Within DFT-r2SCAN, Ga3Co2Y (#191) is found to have a plasma frequency of 1.73 eV, a rms Fermi velocity of 2.24 ×10⁵ m/s, a resistivity times mean free path of 45.3 ×10⁻¹⁶ Ω m², a lowest plasma frequency of 1.52 eV, a highest plasma frequency of 1.83 eV and a resistivity times mean free path along best axis of 41.9 ×10⁻¹⁶ Ω m². Within r2SCAN+rVV10, SnF3 (P-1) is found to have a mean Bader charge (Sn) of 2.26 e and a mean Bader charge (F) of -0.75 e.